Crystal & Symmetry & Case & Method & Remark & Result \\
\hline
Al1 B1 N2 & P$\bar{4}$m2, tetragonal & biaxially strained by +1.5% in the (110) plane, cell otherwise fixed & HSE06+BSE & - & BSE refractive index at 589 nm 2.269 \\
S8 Sn1 Sr6 & Fm$\bar{3}$m, cubic & - & HSE06 & - & theoretical smallest direct gap 2.118 eV; hole effective mass (harmonic mean over directions) 0.647 m0 \\
Ag1 Na2 Nb1 O4 & I$\bar{4}$2m, tetragonal & - & GAM & - & m$_e$* 0.69 m0 \\
Ta2 Ti1 W3 & P4/mmm, tetragonal & - & optPBE-vdW & without LO-TO splitting & highest-frequency Γ mode without LO–TO splitting 264 cm⁻¹ \\
Ag5 Sb1 Y1 & P4/mmm, tetragonal & - & HSE06 & doubtful: it relaxed to a cell whose proportions differ from the given one's by over 8% & DOS near E$_F$ (about ±0.2 eV) 0.345 states/eV per atom \\
Ca1 O6 Pb2 Sr1 & Pmc2$_1$, orthorhombic & - & r2SCAN & - & cell volume per atom 14.2 A^3/atom \\
MnCo2Ge & Fm-3m & - & r2SCAN & - & cell volume per atom 11.5 A^3/atom \\
Ag1 Cu3 Ni1 & Imm2, orthorhombic & biaxially strained by +3% in the (001) plane, cell otherwise fixed & AM05 & - & theoretical energy band gap 0.00 eV \\